First-principles data

- RbNa4SnSb (space group R3m, No. 160): r²SCAN calculated band-gap energy 0.00 eV
- CaSO4 (calcium sulfate) (space group I4_1/amd, No. 141): r²SCAN calculated band-gap energy 6.79 eV
- CuHgSi3As5 (space group P1, No. 1): HSE06 calculated band-gap energy 1.09 eV
- LiTaS2 (space group R3m): HSE06 calculated band-gap energy 1.20 eV
- LuCd2In (space group P4/mmm, No. 123): PBEsol calculated band-gap energy 0.00 eV
- Ce2N2Te (space group P-3m1): r²SCAN calculated band-gap energy 0.47 eV
- CaPtP2 (space group Cmcm, No. 63): HSE06 calculated band-gap energy 0.00 eV
- Mn5C2 (space group C2/c, No. 15): r²SCAN calculated band-gap energy 0.00 eV